First-principles data

Formula, Space group, System, Method, Substitutional energy [eV]
Cu2ZrCa, No. 123, "Ta(Zr), 1 in 8", SevenNet-l3i5 (machine-learned potential), 0.78
Y4GeBiSe2, P2/m, "P substituting for Bi, 1 in 4", DFT-r2SCAN, -1.97